Within hybrid DFT (HSE06), Li2TiO3 (Pmmn) is found to have a total (electronic + ionic) dielectric constant of 38.6. As measured, Li2TiO3 (C2/c) has a static permittivity of 24.01 (ceramic, microwave frequency, sintered with LiF aid).
K2Na2BaSb2 (P-6m2, #187) was studied in r²SCAN+rVV10, where its heat of formation equals -0.76 eV per atom.